Crystal	Space group	Functional	Magnitude of e²qQ/h at the Ca site [MHz]	Highest-frequency Ca NQR line [MHz]
hexagonal ordered Ba0.5Ca0.5Sn3	P-6m2	DFT (r2SCAN)	0.565	0.121